| Compound | Space group | Method | Result |
|---|---|---|---|
| La$_2$AgAu$_4$Ge$_3$ | P$\bar{4}$m2, #115 | DFT-r2SCAN | electric field gradient V$_{zz}$ at La 2.94 ×10²¹ V/m²; EFG asymmetry (La) 0.18; magnitude of e²qQ/h at the La site 14.7 MHz; max. NQR freq. (La) 3.13 MHz; electric field gradient V$_{zz}$ at Ag 5.49 ×10²¹ V/m²; EFG asymmetry (Ag) 0.00 |
| RbKRhCl$_6$ | P312, #149 | r²SCAN+rVV10 | shortest Rh–Cl distance 2.33 Å; shortest K–Cl distance 3.06 Å; shortest Rb–Cl distance 3.25 Å |
| Cs$_2$CuI$_8$ | P$\bar{1}$, #2 | r²SCAN+rVV10 | average electron effective mass 1.40 m₀ |
| Y$_5$Sc$_4$Al$_4$ | C2/m, #12 | DFT-r2SCAN | Y 4d orbital occupancy per atom 2.0; occupied Y 4d band centre relative to E$_F$ -1.31 eV; Sc 3d orbital occupancy per atom 1.8; occupied Sc 3d band centre relative to E$_F$ -1.06 eV; Al 3p orbital occupancy per atom 2.7; occupied Al 3p band centre relative to E$_F$ -1.60 eV |
| Y$_4$BiAs$_3$ | P6$_3$/mmc, #194 | r²SCAN+rVV10 | optical reflectivity R at 450 nm 35 %; optical reflectivity R at 550 nm 37 %; optical reflectivity R at 633 nm 36 %; optical reflectivity R at 650 nm 37 % |
| La4Co3CrO12 | P-1 | r²SCAN+U | stiffness matrix element C$_{45}$ 1.4 GPa; stiffness matrix element C$_{46}$ 0.6 GPa; stiffness matrix element C$_{56}$ 0.7 GPa |
| La$_2$Pd$_2$Cu$_3$ | C2/m, #12 | DFT-r2SCAN | K$_0$ 74 GPa |
| Rb$_3$NaTiO$_4$ | P2$_1$/c, #14 | DFT-r2SCAN | electric field gradient V$_{zz}$ at Na 0.63 ×10²¹ V/m²; EFG asymmetry (Na) 0.96; magnitude of e²qQ/h at the Na site 1.58 MHz; max. NQR freq. (Na) 0.905 MHz; electric field gradient V$_{zz}$ at Ti 1.15 ×10²¹ V/m²; EFG asymmetry (Ti) 0.68 |
| YZrF7 | P21 | r²SCAN shifted to the HSE06 gap | direct absorption onset at α = 1 μm⁻¹ 8.65 eV; calculated absorption threshold measured from the band-gap energy 0.23 eV; direct absorption onset at α = 10 μm⁻¹ 8.76 eV; direct absorption coefficient at 589 nm 0.00 per μm; theoretical maximum power conversion efficiency of a 0.5 μm thick solar cell from direct absorption 0.0 % |
| PbCuSF | P4/nmm, #129 | r²SCAN shifted to the HSE06 gap | ordinary index n$_o$ at 589 nm (E ⊥ c) 3.38; n (E ∥ c, λ = 589 nm) 2.80 |
| Rb$_4$NaZn$_3$F$_{12}$ | Im$\bar{3}$m, #229 | DFT-r2SCAN | shortest Zn–F distance 1.90 Å; shortest Na–F distance 2.26 Å; shortest Rb–F distance 2.94 Å |
| Ca$_2$EuV$_2$O$_8$ | R$\bar{3}$m, #166 | DFT-r2SCAN | O 2p orbital occupancy per atom 4.9; VBM-referenced center of mass of the occupied O 2p partial DOS -5.55 eV |